DFT results

Q: What does r²SCAN give for a (11-20)-oriented trigonal vanadium hafnium niobium carbide VHfNbC3 surface (space group P3m1) (9.4 Å film)?
A: The mean density of states in a window of roughly ±0.2 eV centred on EF is 0.420 states/eV per atom.

Q: What does GGA-PBEsol give for Vac_Rh^0 (next to 6 Mo and 6 Rh) in orthorhombic MoRh2 intermetallic (space group Cmcm) (36-atom cell, Rh-rich)?
A: The E_form is 2.9 eV.

Task: estimate the rev-vdW-DF2 result for a (110)-oriented monoclinic cobalt platinum germanide CoPt2Ge4 surface (space group C2/m) (9.5 Å film).
Answer: work function φ 4.8 eV

Q: What does B3PW91 give for Zn_In in trigonal barium indium chromium fluoride BaInCrF6 (space group P3m1) (1 in 6)?
A: The computed maximum bandgap in the neighbourhood of the Fermi energy is 2.600 eV, the computed HOMO-LUMO gap is 2.600 eV, the M_tot per cell is 19 μB and the highest spin magnetic moment among all atomic sites is 2.847 μB.

Q: What does N12 give for orthorhombic Ga2WSbO8 (space group Cmmm) (remark: doubtful: the cells may be in different spin or electronic states, so their differences needn't come from the stated change)?
A: The computed bandgap is 0.0 eV.

Q: What does HSE give for the (010) surface plane of orthorhombic Sc5HfZn6 intermetallic (space group Cmmm) (7.0 Å film)?
A: The mean density of states in a window of roughly ±0.2 eV centred on EF is 0.618 states/eV per atom.

Task: estimate the r2SCAN+D4 result for Zn_i^0 in cubic Zn4SSe3 (space group P-43m) (32-atom cell, from the pure elements).
Answer: E_form 3.5 eV

Task: estimate the HSE result for P substituting for O (site 1 of 3) in Ba2Lu2O5 (space group Ima2) (1 in 20).
Answer: unit-cell edge length a 16.98 angstrom, unit-cell edge length b 6.289 angstrom, unit-cell parameter c 6.167 angstrom, mean distance between the dopant and its 2 nearest neighbours 2.635 angstrom and volume change per atom 2.454 %

Task: estimate the PET-OMat-S (machine-learned potential) result for Ti8FeCo3In4 (space group P1).
Answer: formation energy -0.3 eV/atom

Q: What does SG4 give for a (110)-oriented cubic cesium potassium rhodium chloride Cs2KRhCl6 surface (space group Fm-3m) (14.9 Å film)?
A: The computed bandgap is 1.3 eV.

Q: What does GGA-PBEsol give for rhombohedral Rh4As4Te3Se (space group R3)?
A: The mh* (harmonic average over directions) is 0.286 mₑ, the Voigt–Reuss–Hill shear modulus is 81.56 GPa, the VRH-averaged elastic modulus E is 204.9 GPa, the ω_max(Γ) of the simulation cell is 260.7 1/cm, the RhAsTe–RhAsSe mixing energy (P213 endmembers as reference) is 17.16 meV/atom and the isotropic Poisson ratio (VRH) is 0.256.

Q: What does AM05 give for Ag_Ti in tetragonal titanium oxide Ti4O5 (space group I4/m) (1 in 16) (remark: doubtful: it includes the strain energy of another functional's geometry)?
A: The substitution energy E_sub is 4.9 eV.

Task: estimate the rVV10 result for monoclinic CaGe3S4 (space group Pm).
Answer: unit-cell edge length a 4.077 angstrom, unit-cell edge length b 3.890 angstrom and unit-cell parameter c 11.30 angstrom

Q: What does HSE give for tetragonal Sr2SiO4 (space group I4/mmm)?
A: The computed bandgap is 5.8 eV.

Task: estimate the r²SCAN result for Pd_In^0 in tetragonal strontium palladium indium silicide SrPd2InSi (space group P4/nmm) (30-atom cell).
Answer: mean density of states in a window of roughly ±0.4 eV centred on EF 0.487 states/eV per atom

Q: What does r²SCAN give for the (10-10) surface of Mg4Au3In (space group R-3m) (4.1 Å film)?
A: The mean density of states in a window of roughly ±0.2 eV centred on EF is 0.463 states/eV per atom.